According to HSE06 ΔSCF on r2SCAN+rVV10 geometries, a surface Ga atom (bonded to 3 O, and to F of the adsorbate; 0.2 Å below the adsorbate-free surface's top heavy atom; one of 2 alike) beside reacted MoF6 (split into F4Mo (on Ga and O) and 2 × F (on Ga)) on adsorbate-free β-Ga₂O₃(010) (adsorbate coverage of 0.73 per nm²) (remark: its lab check passed, but had no case like this; the surface is metastable, as it has a lower form; its calibration, in a metal, may not carry over; other products may be lower) has a Ga 2p3/2 binding energy (referenced to the vacuum level of the adsorbate-free surface, calibrated to one measured line) of 1123.48 eV.